Calculated properties

According to r2SCAN meta-GGA, ScMg2Cu3 [P4/mmm] has an imaginary part of the interband dielectric function at 3 eV of 7.7 and an imaginary part of the interband dielectric function at 5 eV of 4.5.